Computed values

Formula  Symmetry  System  Functional  Remark  Result
gas-phase ion-pair formation e⁻ + GaBr3(SMe2) → GaBr2(SMe2)⁺ + Br⁻ + e⁻  -  -  r2SCAN-D4//ωB97X-D3(BJ)  not checked against measurements  thermochemical onset at 0 K 6.83 eV
methylated amorphous SiO₂ as a model for SiOCH, with 2.8 Si–CH₃ nm⁻² and 1.4 OH nm⁻²  -  inhibitor layer of phenylphosphonic acid (bound by PhPO3H2 + OH* → PC6H6O3* + H2O), cell footprint 1.45 nm²  HSE06-D3(BJ)//r2SCAN+rVV10  r2SCAN+rVV10 missed its lab check on layers' densities and losses; another form might fill its gaps; one patch of a glass that a learned potential made; the slab may have a lower form; this layer may not form  θ_sat, until sites run out or further molecules gain over 0.6 eV less than the first 0.7 molecules per nm²
the reaction Sc(C2H4)Br2* → ScBr2* + C2H4* on Al/Sc-terminated Al3Sc(111)  -  -  r2SCAN+rVV10//rev-vdW-DF2  the same calculation in rev-vdW-DF2 missed its lab check  forward activation barrier from the adsorbed reactant 0.57 eV
an isolated pair of neutral N and I atoms  -  lowest electronic state found, the interaction energy over the bare nuclei's repulsion  scalar-relativistic r2SCAN  not checked against measurements  screening function χ at an internuclear separation of 0.2 Å 0.260; screening function χ at an internuclear separation of 0.25 Å 0.201; screening function χ at an internuclear separation of 0.3 Å 0.158; screening function χ at an internuclear separation of 0.35 Å 0.129; screening function χ at an internuclear separation of 0.4 Å 0.107; screening function χ at an internuclear separation of 0.45 Å 0.0884
bare a-InGaZnO₄ surface  -  surface Ga atom (bonded to 4 O, and to N of the adsorbate; 2.0 Å below the adsorbate-free surface's top heavy atom) beside intact adsorbed Sn(NMe2)4, 0.86 nm⁻² coverage  HSE06 ΔSCF on r2SCAN+rVV10 geometries  its lab check passed, but had no case like this; one small patch, and a learned potential made the glass  Ga 2p3/2 BE shift from the substrate signal 0.18 eV
Mg2Tl  P-62m  r2SCAN structure  LAK + Boltzmann transport with a constant mean free path  the same calculation in r2SCAN missed its lab check; a component's sign depends on the scattering that is assumed  initial slope dρ_H/dB of the ordinary Hall resistivity for B ∥ a at 295 K (negative if electron-like) 1.81 ×10⁻¹⁰ m³/C; low-field ordinary R_H (295 K, H ∥ c) -0.236 ×10⁻¹⁰ m³/C; ordinary R_H at 295 K (low-field limit, directional average, negative if electron-like) 1.13 ×10⁻¹⁰ m³/C
[CrO₂(OH)₂](aq) + H₂O₂(aq) = [CrO₂(O₂)(H₂O)](aq) + H₂O  -  ligand, in any protonation state: peroxide  PBE0-D3(BJ)/SMD//B3LYP-D4 with 12 explicit outer waters  not checked against measurements, and ωB97M-V/SMD's mean absolute error on binding constants is 1.8 log units; a species often fell apart among outer waters  base-10 logarithm of the equilibrium constant at 25 °C 7.0
layered hexagonal AlN co-doped with 8.33 cat% Ca and 8.33 cat% Zr, held flat  -  relaxed lattice parameters and positions (zero stress), one Al₄₀Ca₄Zr₄N₄₈ SQS, no configurational averaging  DFT-LDA  the same calculation in HSE06 missed its lab check  calculated band-gap energy (counting any defect levels) 1.73 eV
polar orthorhombic (Pca21) Hf0.5Zr0.5O2 with Sc on 12.5% of the cation sites and compensating vacancies on 3.12% of the O sites  -  (111) film at 0% biaxial strain, one quasi-random Hf14Zr14Sc4O62 cell  DFT-LDA  not checked against measurements; the polar phase is strongly distorted  a-axis length 5.145 Å; cell length b 5.009 Å; c 5.037 Å
surface reaction NH₃(ads) + F(ads) → NH₂(ads) + HF(ads) on Al/Ni-terminated NiAl(110)  -  -  optB88-vdW//rev-vdW-DF2  not checked against measurements  surface reaction energy ΔE, each adsorbate in its own cell 1.25 eV
Al_Zr substitutional defect in amorphous Zr₄₁Si₁₁N₄₈  -  avg. over sites  r2SCAN meta-GGA  a learned potential made the glass  Al Bader charge 2.46 e; volume enclosed by the zero-flux surfaces around Al 4.2 Å3; magnetic moment of Al 0.0 μ_B; shortest interatomic distance from Al 1.89 Å
gas-phase reaction Li(NEt2) → LiH + EtN=CHMe  -  -  transition-state theory on ωB97M-V//PBE0-D3(BJ)  not checked against measurements; the saddle lies below the separated products  base-10 logarithm of the high-pressure limiting rate constant (in s⁻¹) at 200 °C 3.2; base-10 logarithm of the high-pressure limiting rate constant (in s⁻¹) at 300 °C 5.8; base-10 logarithm of the high-pressure limiting rate constant (in s⁻¹) at 400 °C 7.1
Si (elemental silicon)  -  aluminum–cobalt defect pair (Al(Si)–Coᵢ), charge 0, C3v symmetry, atom: the defect's Al, with 4 Si and 1 Co as neighbours  r2SCAN meta-GGA  further local modes may be missing  single-atom spring constant k_max along the stiffest direction with all other atoms clamped 17.7 eV/Å²; on-site force constant along the intermediate principal axis (all other atoms fixed) 8.32 eV/Å²; self-force constant along the softest principal axis with the rest of the lattice frozen 8.32 eV/Å²
amorphous indium-zinc oxide (1:1 In:Zn)  -  Zn atom (with a share of the trapped electrons; neighbours O at 1.95, 1.97 and 2.01 Å; nearest metal In at 2.65 Å; 4.96 Å from the defect) at interstitial H (charge -1; as a hydroxyl; nearest metals Zn at 2.3 Å, In at 2.5 Å, In at 2.6 Å, In at 2.8 Å and In at 2.8 Å)  HSE06 on r2SCAN geometries  such values missed their lab check; a learned potential made the glass; metals trap two of the electrons, and in HSE06 such forms are almost never as stable as charge +1; includes a lasting rearrangement of the glass  C_Q (e²qQ/h) of ⁶⁷Zn -14.3 MHz; quadrupolar asymmetry 0.73
adsorbed BO on Si-terminated TaSi₂(101̄2)  -  -  rev-vdW-DF2  this method missed its lab check  formation energy taking BH₃(g), H₂O(g) and H₂(g) as reference states -1.85 eV
Zr(NMe2)4 adsorbed on hydroxylated wurtzite ZnO(10-10), with 3.0 terminal OH, 3.0 bridging OH and 3.0 H2O per nm²  -  coverage 0.75 per nm², reacted: ZrC8H25N4 (with H from the surface, on O), 1 C-H bond opened and 1 N-H bond formed  HSE06-D3//r2SCAN+rVV10  not checked against measurements; other products may be lower  reactive adsorption energy from the gas (negative if exothermic) -2.21 eV
Au (gold)  Fm3̄m  Ni substituting for Au at the unstable stacking fault for 1/6[112̄] slip on (111)  r2SCAN meta-GGA  -  magnetic moment of the nickel atom on the lattice site closest to the fault 0.39 μ_B; m_Ni away from the fault (bulk-like site) 0.35 μ_B
an isolated pair of neutral B and Mg atoms  -  lowest electronic state found, classical scattering by the repulsive part of the potential, by centre-of-mass energy  scalar-relativistic r2SCAN  not checked against measurements  momentum transfer cross-section σ_mt at a collision energy of 100 eV 1.59 Å²; momentum transfer cross-section σ_mt at a collision energy of 300 eV 0.769 Å²; momentum transfer cross-section σ_mt at a collision energy of 1000 eV 0.297 Å²; momentum transfer cross-section σ_mt at a collision energy of 3000 eV 0.0963 Å²
cerium-doped Hf₀.₂₅Zr₀.₇₅O₂, antipolar orthorhombic phase (Pbca), dopant concentration 6.25% of cation sites  -  relaxed lattice parameters and positions (zero stress), one Zr₂₃Hf₇Ce₂O₆₄ SQS, no configurational averaging  DFT (PBEsol)  not checked against measurements  energy relative to the polar orthorhombic Pca2_1 phase -8.8 meV per formula unit
Ru(0001) (clean surface)  -  O atom (in C4CrO4; bonded to C, and to Ru of the surface; O-C 1.21 Å, O-surface Ru 2.24 Å) of reacted Cr(CO)6 (split into C4CrO4 (on Ru) and 2 × CO (on Ru)), 0.99 nm⁻² coverage  RPBE ΔSCF on r2SCAN+rVV10 geometries  its lab check passed, but had no case like this; other products may be lower  O 1s core-level binding energy relative to E_F (calibrated against one experimental peak) 531.33 eV
AlN(10-10), with one NH2 on each top Al and one H on each top N  -  N atom (in CH5AlN; bonded to 2 H and Al; accepting 2 H bonds from N, donating an H bond to N) of the adsorbed product of the step N-AlMe2* + NH3 → N-AlMe(NH2)* + CH4 (earlier: AlMe3 monomer binds at N-H and loses Me as CH4), coverage 1.08 per nm²  r2SCAN ΔSCF on r2SCAN+rVV10 geometries  not checked against measurements; the product may have lower forms  N 1s binding energy shift relative to N bonded to 3 H in gas-phase NH₃ -3.80 eV; initial-state term of ΔE_B(N 1s) relative to N attached to 3 H in NH₃ gas -1.29 eV; final-state term of ΔBE(N 1s) vs. gas-phase NH₃ (reference N bonded to 3 H) -2.51 eV
reaction Co(iPr-dad)* → Co(CH3CH(CH3)NCHCNCH(CH3)CH3)* + H* on Co/Si-terminated CoSi(100)  -  iPr-dad: 1,4-diisopropyl-1,4-diazabutadiene  optB88-vdW//rev-vdW-DF2  this method puts whole depositions too far uphill  surface reaction energy ΔE, each adsorbate in its own cell 0.11 eV
bare W(110) slab  -  reaction [CH3S]* + MoCl5 → Cl* + [CH3S]MoCl4* at a full inhibitor layer of methanethiol (bound by MeSH → CH3S* + ½ H2; 8.1 per nm²), cell footprint 1.48 nm²  rev-vdW-DF2//r2SCAN+rVV10  not checked against measurements; a product has no bond to the surface, and might desorb  reaction energy with the products still adsorbed, referenced to the separated reactants -1.62 eV; overall energy change of reaction from isolated reactants to isolated products -0.01 eV
the aqueous half-reaction [AuCl(OH)(H2O)2]⁺ + 2 e⁻ ⇌ [AuCl(OH)]⁻ + 2 H2O  -  -  ωB97M-V/SMD//B3LYP-D4 with 12 explicit outer waters plus a DLPNO-CCSD(T) correction found without them  the method's mean absolute error on like measurements is 0.09 V  standard electrode potential relative to the standard hydrogen electrode (SHE) 1.11 V
loss of one H atom from adsorbed CH₃CCH₂ to the Cu(111) surface, leaving CH₂CCH₂* and H*  -  -  harmonic transition-state theory on optB88-vdW//rev-vdW-DF2  the same calculation in rev-vdW-DF2 missed its lab check on barriers  log10(k_f/s⁻¹) at 200 °C 2.4; log10(k_f/s⁻¹) at 300 °C 4.2; log10(k_f/s⁻¹) at 400 °C 5.4; base-10 logarithm of the per-site reverse rate constant in s⁻¹ at 300 °C and unit coverages 8.3
Si₃N₄-covered GaN(11̄00)  -  mean line of the regular Ga atoms inside the GaN in a stack  r2SCAN ΔSCF on HSE06 geometries  one small model of the interface  Ga 2p ΔBE, solid (vs. GaN VBM) minus GaCl₃ gas (vs. vacuum level) -10.57 eV
Mo (molybdenum)  -  rhodium at a substitutional site (Rh(Mo))  r2SCAN meta-GGA  the same calculation in PBEsol missed its lab check  Ω_rel -1.8 Å3; strain derivative of the formation energy under tensile biaxial strain in the (110) plane 33 meV/%; slope of defect formation energy vs. axial tensile strain, uniaxial stress in the [100] direction 15 meV/%
polar Pca2₁ ZrO₂ containing Ga on 12.5% of cation sites together with compensating O-site vacancies on 3.12% of O sites  -  no applied stress, one quasirandom Zr₂₈Ga₄O₆₂ supercell, single-domain homogeneous reversal, Pbcm-mediated, O crossing from one side of the cation planes to the other  r2SCAN+rVV10  the polar phase is strongly distorted; includes an atom's hop to another site  average anion displacement relative to the cations 0.841 Å; Z* of an anion averaged over its travel -2.00 e
the gas-phase dissociative electron attachment e⁻ + TaF(OH) → TaF⁻ + OH  -  -  PBE0-D3(BJ)//ωB97X-D3(BJ)  not checked against measurements; a ground state's spin is unsure  thermochemical onset at 0 K 4.90 eV
gas-phase ion-pair formation e⁻ + n-C3F7OCF=CF2 → CF2CFOCF2CF2⁺ (rearranged) + CF3⁻ + e⁻  -  parent molecule: perfluoro(propyl vinyl ether)  r2SCAN-D4//ωB97X-D3(BJ)  not checked against measurements  thermochemical onset at 0 K 10.19 eV
Ru(EtCp)2 adsorbed on bare β-Mo2N(001)  -  0.69 intact molecules per nm²  vdW-DF2  the same calculation in r2SCAN+rVV10 missed its lab check; partly dissociated, with a bond stretched by over 18%; the surface is metastable, as it has a lower form  adsorption energy (negative if bound) -0.78 eV
layered hexagonal (held flat) Al0.83Sc0.17N with La on 8.33% of the cation sites  -  stress-free, one quasi-random Al36Sc8La4N48 cell  r2SCAN+rVV10  -  average AIM (Bader) charge of Al 2.50 e; average AIM (Bader) charge of La 1.76 e; average AIM (Bader) charge of Sc 1.88 e; average AIM (Bader) charge of N -2.33 e